rVV10 run on hafnium zirconium titanium sulfide (HfZrTiS6) (Cm, #8), two-dimensional structure, layer count 2 finished: ionization potential = 6.36 eV
PBEsol run on cesium manganese bromide (Cs2MnBr6), thin (111)-oriented layer, slab thickness of about 12 Å, indexed in the ordered cell, Cs atoms nearest the surface replaced with Rb finished: ionization potential = 6.05 eV
r2SCAN run on (010) CoCaTeO5 surface (C2/c, #15), film thickness 9.2 Å finished: ionization potential = 4.71 eV
PBEsol run on magnesium zinc nitride (MgZn2N2) (P-3m1, #164), (10-11) surface, film thickness 5.1 Å finished: ionization potential = 3.80 eV
HSE06 run on (010) Ga4InPAs4 surface (Imm2, #44), film thickness 6.0 Å finished: ionization potential = 5.35 eV
PBEsol run on LiBC (P63/mmc), (11-20) surface, 8.2 Å film finished: ionization potential = 4.62 eV
HSE06 run on (11-20) Pt2La2SbP surface (P3m1, #156), film thickness 4.4 Å (remark: doubtful: this k-mesh is coarse for a metal) finished: ionization potential = 3.52 eV
PBEsol run on BaSrO2 (P-6m2), (11-20) surface, 5.5 Å film finished: ionization potential = 2.25 eV
TPSS run on Sb4Se3Te3, two-dimensional structure (remark: doubtful) finished: ionization potential = 5.22 eV
MS-B86bl run on Te2SeO7 (Pmn2_1, #31), two-dimensional structure, layer count 1 finished: ionization potential = 8.15 eV
HLE16 run on silver copper indium selenide (AgCuIn2Se4) (I-42m, #121), (100) surface, film thickness 11.8 Å finished: ionization potential = 6.83 eV
HISS run on Ta2TiSiC4 (P3m1), (11-20) surface, 4.9 Å film finished: ionization potential = 4.50 eV
SCAN+rVV10 run on beryllium silver iodide (BeAg2I4) (I-42m, #121), (101) surface, film thickness 5.6 Å finished: ionization potential = 6.21 eV
rev-vdW-DF2 run on MoWSe2Te2 (C2/m, #12), two-dimensional structure, layer count 1 (remark: doubtful) finished: ionization potential = 5.61 eV
PBEsol run on lithium zirconium oxide (Li2ZrO3) (Cmmm, #65), (100) surface, film thickness 4.2 Å finished: ionization potential = 5.80 eV
OFR2 run on BaMgF4, (010) film, about 7 Å thick finished: ionization potential = 8.10 eV
HSE06+D3 run on Mo2S3Te (C2/m, #12), two-dimensional structure, layer count 1 (remark: doubtful) finished: ionization potential = 5.41 eV
HSE06 run on sodium tantalum nitride (NaTaN2) (I-42d, #122), (110) surface, film thickness 15.0 Å finished: ionization potential = 4.37 eV
HISS run on barium cobalt fluoride (BaCo2F6) (P-31m, #162), (11-20) surface, film thickness 8.0 Å finished: ionization potential = 8.05 eV
PBEsol run on BaAg2SnS2Se2 (C2), (100) surface, 12.3 Å film finished: ionization potential = 4.72 eV
LDA run on magnesium zinc oxide (MgZn4O5) (Immm, #71), (010) surface, film thickness 4.3 Å finished: ionization potential = 5.26 eV
r2SCAN run on (11-20) Ga3InN2As2 surface (P3m1, #156), film thickness 7.2 Å finished: ionization potential = 5.08 eV
PBEsol run on (11-20) Cd3Mg2SSe4 surface (R3m, #160), film thickness 4.2 Å finished: ionization potential = 6.03 eV
LDA+U run on MgMn2F6 (R-3), (10-11) surface, 9.2 Å film finished: ionization potential = 7.10 eV